Computed values

| formula | functional | remark | E_m of the P–vacancy complex on Ir sites, ∥ [-111] [eV] | E_m of the P–vacancy complex on Ir sites, ∥ [1-45] [eV] | migration energy of the P interstitial or interstitialcy along [-111] [eV] | migration energy of the P interstitial or interstitialcy along [1-45] [eV] |
|---|---|---|---|---|---|---|
| phosphorus impurity diffusion along the Σ7 [-111](321) STGB of FCC iridium | RPBE | the same calculation in r2SCAN missed its lab check | 1.19 | 1.36 | 1.53 | 2.26 |